Calculated properties

Task: estimate the DFT (r2SCAN) result for Pd3PtBi2 (Immm, no. 71).
Answer: C44 14.3 GPa, C55 14.2 GPa and C66 42.6 GPa

Q: What does r2SCAN+rVV10 give for BaMnSe2 (P21/c, no. 14)?
A: The C46 is -1.5 GPa.

Q: What does DFT (r2SCAN) give for La(CN2)Cl (P21/m, no. 11)?
A: The C46 is 5.5 GPa.

Q: What does DFT (r2SCAN) give for YNiSi2 (Cmcm)?
A: The C44 is 92.5 GPa, the C55 is 73.4 GPa and the C66 is 82.7 GPa.

Task: estimate the DFT (r2SCAN) result for Mg4Ag2In (R-3m).
Answer: C11 91.6 GPa, C12 48.6 GPa, C13 28.7 GPa, C33 72.5 GPa, C44 18.1 GPa and C14 -10.8 GPa

Task: estimate the DFT (r2SCAN) result for Fe3Ir (P4/mmm, no. 123).
Answer: C11 315 GPa, C12 167 GPa, C13 172 GPa, C33 307 GPa, C44 119 GPa and C66 133 GPa

Q: What does DFT (r2SCAN) give for NbPd6Ga (P4/mmm)?
A: The C11 is 277 GPa, the C12 is 154 GPa, the C13 is 152 GPa, the C33 is 263 GPa, the C44 is 97.6 GPa and the C66 is 106 GPa.

Task: estimate the DFT (r2SCAN) result for Zr4Re2N (Fd-3m).
Answer: C11 302 GPa, C12 139 GPa and C44 83.8 GPa

Task: estimate the r2SCAN+rVV10 result for Sb16Se21S3 (P-1).
Answer: C44 9.0 GPa, C55 12.2 GPa, C66 20.4 GPa, C14 -0.2 GPa, C15 0.0 GPa and C16 11.6 GPa

Q: What does DFT (r2SCAN) give for RhIn5 (Pmma, no. 51)?
A: The C44 is 16.7 GPa, the C55 is 28.0 GPa and the C66 is 42.6 GPa.

Task: estimate the r2SCAN+rVV10 result for Bi2S3 (R-3c, no. 167).
Answer: C11 68.0 GPa, C12 54.8 GPa, C13 51.6 GPa, C33 68.7 GPa, C44 19.4 GPa and C14 -1.2 GPa

Q: What does DFT (r2SCAN) give for ScCoSi2 (Pnma, no. 62)?
A: The C11 is 304 GPa, the C12 is 92.7 GPa, the C13 is 38.5 GPa, the C22 is 281 GPa, the C23 is 85.6 GPa and the C33 is 325 GPa.

Task: estimate the r2SCAN+rVV10 result for Rb2Cu2ThTe4 (C2/m, no. 12).
Answer: C46 2.9 GPa

Task: estimate the DFT (r2SCAN) result for La2GaN3 (C2/c, no. 15).
Answer: C46 -5.4 GPa

Task: estimate the DFT (r2SCAN) result for Si2ON2 (Cmc21).
Answer: C11 324 GPa, C12 79.1 GPa, C13 51.5 GPa, C22 247 GPa, C23 30.9 GPa and C33 338 GPa

Task: estimate the DFT (r2SCAN) result for RhPd3Si2 (Pmc21).
Answer: C11 271 GPa, C12 157 GPa, C13 171 GPa, C22 299 GPa, C23 156 GPa and C33 224 GPa